Computed values

amorphous InGaZnO$_{4}$ with a surface OH concentration of 6.9 per nm², reaction O-H* + O-SiCl3* → (O)2SiCl2* + HCl (later ligand exchange; following O-H* + SiCl4 → O-SiCl3* + HCl; the grafted Si is bonded to one O of the surface), 1.16 nm² slab cell by transition-state theory on rev-vdW-DF2//r2SCAN+rVV10 (remark: r2SCAN+rVV10 missed its lab check on barriers; may be largely strain; one patch of a glass that a learned potential made) -> log10 of the rate constant of crossing the barrier in s⁻¹ (100 °C) 3.5, log10 of the rate constant of crossing the barrier in s⁻¹ (200 °C) 5.0, log10 of the rate constant of crossing the barrier in s⁻¹ (300 °C) 6.1, log10 of the rate constant of crossing the barrier in s⁻¹ (400 °C) 6.8